compound, case, method, remark, result
V_O in amorphous In-Ga-O (In:Ga = 2:1 at. ratio), model 1 (180 atoms/cell), hybrid DFT (HSE06), a learned potential made the glass; not checked against measurements, long-range Em from the lowest-energy site in the +2 charge state 1.23 eV
Ge-O bond breaking by HCl(aq) in GeO₂ modeled as a Ge(OH)F₂-OGe(OH)₃ cluster, "microsolvated by 3 additional H2O, c(preassociated etchant) = 1 mol/L, associative path", ωB97M-V/SMD//B3LYP-D4, this method missed its lab check; the change with temperature is unreliable, activation free energy at 80 °C (largest rise from the reactants or any earlier minimum) 25.9 kJ mol⁻¹; common logarithm of the transition-state theory (TST) rate per bond per second with 1 molar pre-associated etchant at 80 °C 9.0